Computed values

r2SCAN gives an ordered alloy formed by replacing 1 out of every 16 Mo atoms with V in Mo (molybdenum) [Im-3m, #229] (uncharged Mo<sub>15</sub>V ordered cell, symmetry Pm-3m) (remark: good to about 1 Å³) a volume change per V atom relative to the pure host of -2.3 Å³.